Calculated properties

Co2TiSi [Fm-3m]; r2SCAN meta-GGA; formation energy E_f of the most favorable swap defect between two different elements: 2.72 eV
ZrO2: monoclinic ZrO2 with 3 O removed, in charge state +1, structure 9c2dfb; our DFT code (PBEsol); ΔE vs. initial structure: -0.24 eV
ZnTe:As (N_As = 10^17.9 cm⁻³, T_growth = 700 °C, anion share = 0.1); VASP (PBEsol with hybrid band edges); decimal logarithm of the hole number density per cubic centimetre: 17.76; acceptor energy level: 0.0495 eV; log₁₀ of the concentration of compensating charges in cm⁻³: 15.62; supersaturation of the dopant: -0.429 eV
Os/Rh(111) with an interlayer of Ru (190 °C, 10000 Pa); our DFT code (PBE) (remark: counted from water less hydrogen); ΔE_O: -0.13 eV